HSE06-D3(BJ)//r²SCAN+rVV10 predicts that the reaction Al(C2H5)3* → Al vacancy + Al(C2H5)3(g) at a top Al atom (originally bonded to 5 F) on (11-20) surface of α-AlF3 (1.39 nm² surface cell) (remark: not checked against measurements; a state may be metastable) has a desorption energy of the etch product of 2.18 eV.
ωB97M-V//r²SCAN+rVV10 gives the reaction Hf(C2H5)4* → Hf vacancy + Hf(C2H5)4(g) at a top Hf atom (originally bonded to 6 F) on HfF4(-111) (1.78 nm² cell) (remark: not checked against measurements) a desorption energy of the etch product of 2.08 eV.
r²SCAN+rVV10 gives the reaction Hf(acac)3* + F* → Hf vacancy + HfF(acac)3(g) at a top Hf atom (originally bonded to 6 F) on amorphous HfOF2 (1.39 nm² surface cell) (remark: not checked against measurements; a state may be metastable; crowded by its periodic images; one site of one small amorphous model) a desorption energy of the etch product of 3.81 eV.
ωB97M-V//r²SCAN+rVV10 gives the reaction ZrI2* + 2 F* → Zr vacancy + ZrF2I2(g) at a top Zr atom (originally bonded to 6 F) on amorphous ZrF4 (1.39 nm² surface cell) (remark: not checked against measurements; one site of one small amorphous model) a desorption energy of the etch product of 2.50 eV.
HSE06-D3(BJ)//r²SCAN+rVV10 gives the reaction LaI2* + Cl* → La vacancy + LaClI2(g) at a top La atom (originally bonded to 8 Cl) on LaCl3 (10-10) surface (1.96 nm² surface cell) (remark: not checked against measurements) a desorption energy of the etch product of 5.44 eV.